Computed values

Calculations on Ge2NbTiZr [Cmmm] with DFT-r2SCAN yield a density of 7.215 g/cc, an average nearest-neighbour interatomic distance of 2.633 angstrom, a length of lattice vector a of 9.665 angstrom, a unit-cell parameter b of 9.787 angstrom, a cell length c of 3.672 angstrom and an average distance d_avg from Zr to the 6 nearest atoms of 2.771 angstrom.
Calculations on CoHf12Pt3 [Fm-3] with DFT-r2SCAN yield a density of 15.11 g/cc, an average nearest-neighbour interatomic distance of 2.747 angstrom, a length of lattice vector a of 10.70 angstrom, an average distance d_avg from Pt to the 12 nearest atoms of 2.999 angstrom and an average distance d_avg from Co to the 12 nearest atoms of 2.965 angstrom.
With DFT-r2SCAN, we obtain for Co2InY2 [C2/c] a density of 6.697 g/cc, an average nearest-neighbour interatomic distance of 2.591 angstrom, a length of lattice vector a of 9.841 angstrom, a unit-cell parameter b of 5.499 angstrom, a cell length c of 7.771 angstrom and a β (conventional cell) of 104.5 deg.
Calculations on Ge3Ir4Pb [Pm] with DFT-r2SCAN yield a density of 14.37 g/cc, an average nearest-neighbour interatomic distance of 2.500 angstrom, a length of lattice vector a of 5.614 angstrom, a unit-cell parameter b of 3.727 angstrom, a cell length c of 6.602 angstrom and a β (conventional cell) of 92.22 deg.